First-principles data

Li2PtS2 (space group Immm) was studied in DFT-r2SCAN, where its Pt 5d PDOS per atom integrated over occupied states equals 8.7, its VBM-referenced center of mass of the occupied Pt 5d partial DOS equals -3.40 eV, its S 3p PDOS per atom integrated over occupied states equals 4.9 and its VBM-referenced center of mass of the occupied S 3p partial DOS equals -3.72 eV.
BiSr2BaNa3As2 (space group Amm2) was studied in r2SCAN+rVV10 shifted to the HSE06 gap, where its computed E_onset − E_g equals 0.34 eV, its energy at which direct absorption first reaches 10 per micrometre equals 2.13 eV, its direct absorption coefficient at 589 nm equals 9.6 per μm and its η_max of an ideal 0.5 μm thick solar cell (direct transitions only) equals 24.8 %.